## otherwise clean Si(001)-(2×1) with all first-layer atoms being Ge, reaction BH* → B* + H* (decomposition of an adsorbed fragment; the group's H moves to a surface Ge atom that is two bonds from its site) bridging the two atoms of one dimer (Ge and Ge), 2.36 nm² surface cell
r2SCAN+rVV10 results
remark: other bonds change too
length of the new H-Ge bond in the product: 1.54 Å

## Cl/Ge(001)-(2×1), reaction H2(g) + Cl* → H* + HCl(g) (exchange with a surface group; the two bonds swap partners) at a surface Ge atom, 2.56 nm² surface cell
r2SCAN+rVV10 results
length of the new H-Ge bond in the product: 1.53 Å